First-principles data

gas-phase reaction RuF5 + H2 → RuHF4 + HF by ωB97M(2)//PBE0-D3(BJ) (remark: not checked against measurements) -> reaction enthalpy at 298 K -84.9 kJ/mol